{"compound": "Nb6Al2InC3", "space_group": "Cm, no. 8", "method": "BEEF-vdW", "atomic volume [Å³ per atom]": 15.1}